formula & symmetry & system & theory & remark & result \\
\hline
Ni4TeS3 & Pm & +0.75% uniaxial strain along [100] & PBEsol+DMFT & - & largest lasting moment of a d shell in the paramagnet 0.121 μB; largest instantaneous moment of a d shell 1.087 μB; mass enhancement of the quasiparticles 1.331 \\
TiSe & P-6m2 & - & PBEsol+DMFT & - & largest lasting moment of a d shell in the paramagnet 0.080 μB; largest instantaneous moment of a d shell 1.614 μB; mass enhancement of the quasiparticles 1.289 \\
ZrVN$_2$ & Pmma, #51 & - & PBEsol+DMFT & - & largest lasting moment of a d shell in the paramagnet 0.749 μB; largest instantaneous moment of a d shell 1.861 μB; mass enhancement of the quasiparticles 1.945 \\
TiCo$_4$Ge$_3$ & I4/mmm, #139 & - & PBEsol+DMFT & - & largest lasting moment of a d shell in the paramagnet 0.363 μB; largest instantaneous moment of a d shell 1.579 μB; mass enhancement of the quasiparticles 1.621 \\
Rh2Au3 & I4/mmm & - & PBEsol+DMFT & - & largest lasting moment of a d shell in the paramagnet 0.334 μB; largest instantaneous moment of a d shell 1.275 μB; mass enhancement of the quasiparticles 1.371 \\
SrRuIrGa$_2$ & I$\bar{4}$m2, #119 & - & PBEsol+DMFT & - & largest lasting moment of a d shell in the paramagnet 0.215 μB; largest instantaneous moment of a d shell 1.475 μB; mass enhancement of the quasiparticles 1.168 \\
manganese(II) selenide (MnSe) & I$\bar{4}$m2, #119 & - & PBEsol+DMFT & - & largest lasting moment of a d shell in the paramagnet 4.814 μB; largest instantaneous moment of a d shell 4.832 μB \\
stannite-type CuMn$_2$InSe$_4$ & - & -2.25% biaxial strain in the (001) plane & PBEsol+DMFT & - & largest lasting moment of a d shell in the paramagnet 4.802 μB; largest instantaneous moment of a d shell 4.823 μB \\
HfZrTiTe6 & R3 & - & PBEsol+DMFT & - & largest lasting moment of a d shell in the paramagnet 0.117 μB; largest instantaneous moment of a d shell 1.527 μB; mass enhancement of the quasiparticles 1.079 \\
MgV$_2$Br$_6$ & C2/m, #12 & - & PBEsol+DMFT & not the ground state & largest lasting moment of a d shell in the paramagnet 2.991 μB; largest instantaneous moment of a d shell 3.075 μB \\
LaMnGa & P4/nmm & - & PBEsol+DMFT & not the ground state & largest lasting moment of a d shell in the paramagnet 3.002 μB; largest instantaneous moment of a d shell 3.309 μB \\
NiAg$_5$ & Cmmm, #65 & - & PBEsol+DMFT & - & largest lasting moment of a d shell in the paramagnet 0.448 μB; largest instantaneous moment of a d shell 0.992 μB; mass enhancement of the quasiparticles 2.005 \\
Hf$_2$V$_3$Pt & R$\bar{3}$m, #166 & -1.5% uniaxial strain along [0001] & PBEsol+DMFT & - & largest lasting moment of a d shell in the paramagnet 0.255 μB; largest instantaneous moment of a d shell 1.915 μB; mass enhancement of the quasiparticles 1.263 \\
Ti$_3$PtN & Pm$\bar{3}$m, #221 & on the lattice of Cr3PtN & PBEsol+DMFT & - & largest lasting moment of a d shell in the paramagnet 0.113 μB; largest instantaneous moment of a d shell 1.562 μB; mass enhancement of the quasiparticles 1.156 \\
Sr$_2$K$_2$NiO$_2$S$_2$ & I4/mmm, #139 & - & PBEsol+DMFT & - & largest lasting moment of a d shell in the paramagnet 1.874 μB; largest instantaneous moment of a d shell 1.909 μB \\
MgTiIrTl & F$\bar{4}$3m, #216 & - & PBEsol+DMFT & - & largest lasting moment of a d shell in the paramagnet 0.000 μB; largest instantaneous moment of a d shell 1.647 μB \\
TiPt$_2$S$_2$Se$_4$ & P3m1, #156 & at 4 GPa & PBEsol+DMFT & - & largest lasting moment of a d shell in the paramagnet 0.139 μB; largest instantaneous moment of a d shell 1.462 μB; mass enhancement of the quasiparticles 1.121 \\
ZrRhPdAu & Pmmm, #47 & - & PBEsol+DMFT & - & largest lasting moment of a d shell in the paramagnet 0.016 μB; largest instantaneous moment of a d shell 1.175 μB; mass enhancement of the quasiparticles 1.016 \\
manganese disilicide (MnSi$_2$) & P4/mmm, #123 & - & PBEsol+DMFT & - & largest lasting moment of a d shell in the paramagnet 0.463 μB; largest instantaneous moment of a d shell 1.818 μB; mass enhancement of the quasiparticles 1.509 \\
NiAs-type NbS & P63/mmc & - & PBEsol+DMFT & - & largest lasting moment of a d shell in the paramagnet 0.145 μB; largest instantaneous moment of a d shell 1.687 μB; mass enhancement of the quasiparticles 1.117 \\
MnAlSn & Pnma, #62 & - & PBEsol+DMFT & - & largest lasting moment of a d shell in the paramagnet 0.522 μB; largest instantaneous moment of a d shell 1.964 μB \\
Co$_2$NiCdN & P4/mmm, #123 & on the lattice of Co2NiZnN & PBEsol+DMFT & - & largest lasting moment of a d shell in the paramagnet 0.694 μB; largest instantaneous moment of a d shell 1.499 μB; mass enhancement of the quasiparticles 2.478 \\
SrRu$_2$O$_6$ & P$\bar{3}$1m, #162 & - & PBEsol+DMFT & - & largest lasting moment of a d shell in the paramagnet 0.790 μB; largest instantaneous moment of a d shell 1.857 μB; mass enhancement of the quasiparticles 1.942 \\
FeRuGa6 & Pmn21 & - & PBEsol+DMFT & - & largest lasting moment of a d shell in the paramagnet 0.071 μB; largest instantaneous moment of a d shell 1.675 μB \\